First-principles data

Q: What does PBE0-D3(BJ)//ωB97X-D3(BJ) give for the gas-phase dissociation AlCl(NH2) → Al(NH2) + Cl (remark: not checked against measurements)?
A: The bond dissociation energy at 0 K is 3.42 eV.

Q: What does rev-vdW-DF2 give for an ordered monolayer of the alkyne C20H38 (R-C≡CH → RCC* + ½ H2, R = octadecyl) on bare Cu(100) (5.26 molecules per nm², 2 per cell)?
A: The N_gauche in the tails is 0 per cell, the number of adsorbate–surface bonds averaged over the molecules is 5.5 per molecule and the bond length ⟨r(C_mol–Cu_surf)⟩ is 2.11 Å.